compound & case & method & remark & log10 of the equilibrium fractional coverage by the intact molecule, ignoring reactions (250 °C) \\
\hline
OH-terminated amorphous HfO2 (6.7 OH nm⁻²) & Si2H6 adsorbed, 10 Pa gas pressure, 1.19 nm² cell & transition-state theory on ωB97M-V//r2SCAN+rVV10 & not checked against measurements; one patch of a glass that a learned potential made & -5.3 \\